(001) orthorhombic BaSi2 surface by r2SCAN => surface energy γ 0.5 J/m2
MgFeGe2O6 (C2/c) by r2SCAN+U => atomic volume 11 Å3/atom
Hf3Al2 (P42/mnm) by r2SCAN => magnetization M 0.0 Bohr magnetons per atom
Sc2SbO (Pmmn) by Eliashberg theory (on r2SCAN's linear response, with PBEsol's spin-orbit correction) => r2SCAN electronic specific heat coefficient γ, including any spin-orbit correction 5.19 mJ/(mol K²), anisotropic Eliashberg Tc with the r2SCAN functional (incl. SOC correction, if any) 0.3 K, electron-phonon interaction constant λ 0.38, superconducting critical temperature Tc (isotropic Migdal–Eliashberg, r2SCAN, with any spin–orbit coupling correction) 0.2 K, r2SCAN London penetration depth λL in the clean limit, including any SOC correction 69 nm, r2SCAN superconducting coherence length in the clean limit, including any spin-orbit correction 2124 nm
Ag2GaBS4 (I-4) by r2SCAN => magnetization M 0.0 Bohr magnetons per atom
CaTiTeO6 (P312) by r2SCAN => volumetric mass density 4.48 g/cc, energy relative to competing phases -26 meV/atom, cohesion energy 5.34 eV per atom
BaSr2UN4 (Fmm2) by Boltzmann equation in r2SCAN => r2SCAN BTE coherent share of κ_lat at 300 K 7.32 %, ratio of maximum to minimum directional lattice thermal conductivity at 300 K from the Boltzmann transport equation with the r2SCAN functional 2.13, worst-direction phonon thermal conductivity kph at 300 K (Boltzmann transport, r2SCAN) 2.66 W m-1 K-1, mean relative phonon linewidth at 300 K (BTE, r2SCAN) 3.30 %, mean phonon thermal conductivity at 300 K calculated with the r2SCAN functional 3.87 W m-1 K-1
(001) Hf3SiO8 surface (I-42m) by r2SCAN => surface energy γ 1.4 J/m2
ordered Mg0.25Zn0.75Se (I-42m) by Boltzmann equation in the hybrid HSE06 => relative coherence contribution to the lattice thermal conductivity at 300 K (BTE, HSE06) 1.00 %, max-to-min anisotropy ratio of the phonon thermal conductivity at 300 K from HSE06 BTE calculations 1.01, LTC in the most thermally resistive direction at 300 K from the phonon Boltzmann equation at the HSE06 level 12.92 W m-1 K-1, mean relative phonon linewidth at 300 K (BTE, HSE06) 0.90 %, average lattice thermal conductivity at 300 K (HSE06) 12.94 W m-1 K-1
L12 YPt3 (Pm-3m) by r2SCAN => modulus of rigidity (G) 76 GPa, E 201 GPa
NaGdCu2F8 (I422) by r2SCAN+U => ΔHf -2.9 eV per atom
(100) ordered GeTe0.25Se0.75 surface (Pmn21) by r2SCAN+rVV10 => surface energy γ 0.3 J/m2
Sr2NiWO6 (I4/m), temperature: 300 by Boltzmann equation in PET-OMat, on a structure that the potential relaxed and DFT didn't (remark: without scattering by spins) => MLIP-based phonon thermal conductivity in the b direction at 300 K from Boltzmann transport theory 1.70 W m-1 K-1, c-axis phonon thermal conductivity κph at T = 300 K (Boltzmann transport equation, MLFF) 2.43 W m-1 K-1
Ca2PbSiN4 (I-42m), temperature: 300 by HSE06 => lattice thermal conductivity along the c axis at 300 K (BTE, HSE06) 10.28 W m-1 K-1
(100) Ga2Al4O9 surface (C2/m) by r2SCAN => surface energy γ 0.8 J/m2
SrAg2GeTe4 (I222) by r2SCAN+rVV10 => ΔHf -0.5 eV per atom